Computed values

* Zr4AsSe5 (space group C2/m): r²SCAN shear modulus 40.6 GPa, modulus of elasticity 101 GPa, Poisson's ratio ν 0.24, ρ 5.82 g/cm³, hydrostatic bulk modulus 63.7 GPa, universal elastic anisotropy (AU) 0.73
* Na3B5O9·H2O (space group Pca21): r²SCAN shear modulus 41.8 GPa, modulus of elasticity 105 GPa, Poisson's ratio ν 0.26, ρ 2.52 g/cm³, hydrostatic bulk modulus 72.3 GPa, universal elastic anisotropy (AU) 0.96